DFT results

r²SCAN predicts that TiNaKO<sub>3</sub> (C2/c, #15) has a shear modulus of 30.5 GPa, a Young's modulus of 79.5 GPa, a Poisson ratio of 0.30, a density of 3.07 g/cm³, a hydrostatic bulk modulus of 63.3 GPa and a universal anisotropy index of 2.5.
r²SCAN gives MoHfGe (Pnma, #62) a shear modulus of 101 GPa, a Young's modulus of 258 GPa, a Poisson ratio of 0.27, a density of 11.3 g/cm³, a hydrostatic bulk modulus of 188 GPa and a universal anisotropy index of 0.48.
r2SCAN+rVV10 gives C8H9NOS (P-1) a shear modulus of 6.4 GPa, a Young's modulus of 16.4 GPa, a Poisson ratio of 0.27, a density of 1.45 g/cm³, a hydrostatic bulk modulus of 11.3 GPa and a universal anisotropy index of 1.9.
r2SCAN+U predicts that CrMnLiO<sub>4</sub> (Imma, #74) has a shear modulus of 77.8 GPa, a Young's modulus of 197 GPa, a Poisson ratio of 0.27, a density of 4.30 g/cm³, a hydrostatic bulk modulus of 141 GPa and a universal anisotropy index of 0.32.
r²SCAN predicts that WMgGdNaO<sub>6</sub> (P2<sub>1</sub>, #4) has a shear modulus of 75.8 GPa, a Young's modulus of 193 GPa, a Poisson ratio of 0.27, a density of 6.95 g/cm³, a hydrostatic bulk modulus of 139 GPa and a universal anisotropy index of 0.02.
r²SCAN predicts that ScPd2AgGa2 (P-3m1) has a shear modulus of 40.6 GPa, a Young's modulus of 110 GPa, a Poisson ratio of 0.35, a density of 8.55 g/cm³, a hydrostatic bulk modulus of 116 GPa and a universal anisotropy index of 1.8.
r2SCAN+rVV10 predicts that AlCaSr<sub>2</sub>O (P4/mmm, #123) has a shear modulus of 31.4 GPa, a Young's modulus of 77.0 GPa, a Poisson ratio of 0.23, a density of 3.34 g/cm³, a hydrostatic bulk modulus of 46.1 GPa and a universal anisotropy index of 0.32.
r²SCAN predicts that elpasolite YNaRb<sub>2</sub>F<sub>6</sub> has a shear modulus of 22.8 GPa, a Young's modulus of 57.7 GPa, a Poisson ratio of 0.26, a density of 3.83 g/cm³, a hydrostatic bulk modulus of 40.9 GPa and a universal anisotropy index of 0.31.
r²SCAN predicts that SnAlCuS<sub>4</sub> (Imma, #74) has a shear modulus of 44.6 GPa, a Young's modulus of 114 GPa, a Poisson ratio of 0.28, a density of 4.22 g/cm³, a hydrostatic bulk modulus of 87.3 GPa and a universal anisotropy index of 0.80. In experiments on SnAlCuS4 (α, cubic), the density is 4.171 g/cm³ (calculated from X-ray cell).
r²SCAN gives LaYO2 (R-3m) a shear modulus of 42.6 GPa, a Young's modulus of 112 GPa, a Poisson ratio of 0.31, a density of 5.15 g/cm³, a hydrostatic bulk modulus of 97.1 GPa and a universal anisotropy index of 0.55.
r2SCAN+rVV10 predicts that AlBiSr<sub>2</sub>Se<sub>5</sub> (Cmc2<sub>1</sub>, #36) has a shear modulus of 23.5 GPa, a Young's modulus of 60.1 GPa, a Poisson ratio of 0.28, a density of 5.45 g/cm³, a hydrostatic bulk modulus of 44.4 GPa and a universal anisotropy index of 0.64.
r²SCAN predicts that Sc2RuRh (Fm-3m) has a shear modulus of 67.5 GPa, a Young's modulus of 176 GPa, a Poisson ratio of 0.31, a density of 7.46 g/cm³, a hydrostatic bulk modulus of 153 GPa and a universal anisotropy index of 0.29.
r2SCAN+rVV10 predicts that Y<sub>4</sub>LaSb<sub>5</sub> (Immm, #71) has a shear modulus of 38.8 GPa, a Young's modulus of 96.7 GPa, a Poisson ratio of 0.25, a density of 5.99 g/cm³, a hydrostatic bulk modulus of 63.7 GPa and a universal anisotropy index of 1.2.
r²SCAN gives O1-lithium titanium disulfide a shear modulus of 47.5 GPa, a Young's modulus of 113 GPa, a Poisson ratio of 0.19, a density of 3.06 g/cm³, a hydrostatic bulk modulus of 60.5 GPa and a universal anisotropy index of 0.26.
r²SCAN gives CaMoB3 (P21/m) a shear modulus of 137 GPa, a Young's modulus of 327 GPa, a Poisson ratio of 0.19, a density of 4.86 g/cm³, a hydrostatic bulk modulus of 174 GPa and a universal anisotropy index of 0.40.
r²SCAN predicts that Nb6PdGa (Pm-3) has a shear modulus of 72.1 GPa, a Young's modulus of 191 GPa, a Poisson ratio of 0.33, a density of 8.82 g/cm³, a hydrostatic bulk modulus of 184 GPa and a universal anisotropy index of 0.42.
r2SCAN+U predicts that SrMo3(BO3)4 (P1) has a shear modulus of 52.7 GPa, a Young's modulus of 143 GPa, a Poisson ratio of 0.35, a density of 4.53 g/cm³, a hydrostatic bulk modulus of 149 GPa and a universal anisotropy index of 2.7.
r2SCAN+rVV10 gives Ga<sub>5</sub>CuTe<sub>8</sub> (C2, #5) a shear modulus of 23.2 GPa, a Young's modulus of 57.9 GPa, a Poisson ratio of 0.25, a density of 5.72 g/cm³, a hydrostatic bulk modulus of 38.1 GPa and a universal anisotropy index of 0.68.
r²SCAN gives CoTa<sub>4</sub>P (P4/mcc, #124) a shear modulus of 127 GPa, a Young's modulus of 322 GPa, a Poisson ratio of 0.27, a density of 14.6 g/cm³, a hydrostatic bulk modulus of 236 GPa and a universal anisotropy index of 0.01.
r²SCAN predicts that Cu2GaAlS4 (I-42m) has a shear modulus of 38.1 GPa, a Young's modulus of 100 GPa, a Poisson ratio of 0.31, a density of 3.96 g/cm³, a hydrostatic bulk modulus of 88.3 GPa and a universal anisotropy index of 0.85.
r²SCAN gives Zn3B7O13F (R3c) a shear modulus of 94.7 GPa, a Young's modulus of 235 GPa, a Poisson ratio of 0.24, a density of 3.79 g/cm³, a hydrostatic bulk modulus of 151 GPa and a universal anisotropy index of 0.11.
r²SCAN gives La<sub>2</sub>NS (R-3m, #166) a shear modulus of 51.5 GPa, a Young's modulus of 132 GPa, a Poisson ratio of 0.29, a density of 6.15 g/cm³, a hydrostatic bulk modulus of 103 GPa and a universal anisotropy index of 0.47.
r²SCAN predicts that Ga<sub>3</sub>Rh<sub>2</sub>NiZr<sub>3</sub> (P-62m, #189) has a shear modulus of 62.8 GPa, a Young's modulus of 166 GPa, a Poisson ratio of 0.33, a density of 8.37 g/cm³, a hydrostatic bulk modulus of 159 GPa and a universal anisotropy index of 0.95.
r²SCAN gives Ca<sub>6</sub>As<sub>3</sub>O<sub>2</sub> (I4/mmm, #139) a shear modulus of 32.5 GPa, a Young's modulus of 82.6 GPa, a Poisson ratio of 0.27, a density of 3.35 g/cm³, a hydrostatic bulk modulus of 60.1 GPa and a universal anisotropy index of 0.28.